Calculated properties

Q: What does r2SCAN give for HfCo₄Zn₈ (I4/mmm)?
A: The volume is 13.4 Å³ per atom.

Task: estimate the r2SCAN result for MgSi (P2₁/m).
Answer: energy of formation -0.03 eV per atom